1. Tl$_2$ZrSe$_3$ (P2$_1$/m, No. 11): DFT-PBEsol G$_{Hill}$ 18.74 GPa, aggregate Young's modulus Y (VRH) 47.19 GPa, isotropic Poisson ratio (VRH) 0.259, v$_L$ (polycrystal) 2.769 km s⁻¹, S-wave velocity of the polycrystalline material 1.580 km s⁻¹